Task: estimate the r²SCAN result for orthorhombic Zr-Fe-Co compound Zr₆FeCo₅ (Cmmm, no. 65).
Answer: magnetic polarization J 0.31 T and electron spin polarisation at εF 56 %

Task: estimate the r2SCAN+rVV10 result for triclinic C₁₈H₃₂Cl₂CoN₁₂O₄ (P1̄, no. 2).
Answer: magnetic polarization J 0.053 T

Task: estimate the r²SCAN result for hexagonal gadolinium rhodium silicide GdRh₃Si₂ (P6/mmm, no. 191).
Answer: magnetic polarization J 0.86 T and electron spin polarisation at εF 3 %

Q: What does r²SCAN give for ZrCrAl (Imma)?
A: The magnetic polarization J is 0.22 T and the electron spin polarisation at εF is 23 %.

Task: estimate the r2SCAN+rVV10 result for trigonal vanadium telluride V₅Te₈ (P3̄m1, no. 164).
Answer: magnetic polarization J 0.33 T and electron spin polarisation at εF 84 %

Q: What does r²SCAN give for L10 FeNi?
A: The magnetic polarization J is 1.84 T and the electron spin polarisation at εF is -55 %.
Experiment gives FeNi (Fm-3m) a saturation magnetisation of 1.6 T (nominal composition, typical value).

Task: estimate the r²SCAN result for hexagonal Sc₄ZnC₂Sb (P6̄m2, no. 187).
Answer: magnetic polarization J 0.094 T and electron spin polarisation at εF -8 %

Q: What does r²SCAN give for rhombohedral Ti-Cu-Al compound Ti₂CuAl₃ (R3̄m, no. 166)?
A: The magnetic polarization J is 0.23 T and the electron spin polarisation at εF is -41 %.

Task: estimate the r²SCAN result for trigonal potassium sodium aluminum fluoride K₃Na₂AlF₉ (P3̄m1, no. 164).
Answer: magnetic polarization J 0.056 T and electron spin polarisation at εF -97 %

Task: estimate the r2SCAN+rVV10 result for PuSbOS2 (P21/m).
Answer: magnetic polarization J 0.56 T and electron spin polarisation at εF 81 %

Q: What does r²SCAN give for YCo4Al8 (I4/mmm)?
A: The magnetic polarization J is 0.19 T and the electron spin polarisation at εF is -24 %.

Task: estimate the r2SCAN+U result for Na2CeVF8 (P2/m).
Answer: magnetic polarization J 0.22 T